AlSc2N3 (Immm, no. 71), +0.5% biaxial strain in the (001) plane by MS2 (remark: doubtful) => average electron effective mass 0.33 m₀